Calculations on O on N's site next to a vacancy of B in BN (F-43m) (charge +1, spin 3/2, about C3v symmetry, nucleus: B with 4 N at 1.56 to 1.57 Å, 3.81 Å from the atom with the most spin, mean of 3 alike) with DD-PBE0 on HSE06 geometries (remark: a state with opposed spins is lower; not HSE06's ground state) yield an isotropic ¹¹B hyperfine coupling constant of 0.72 MHz, an axial part b of the boron-11 hyperfine tensor (where A∥ = a + 2b) of 0.45 MHz, a nuclear quadrupole coupling constant of ¹¹B of 0.12 MHz and a net unpaired spin inside the atomic Voronoi polyhedron of 0.006 electrons.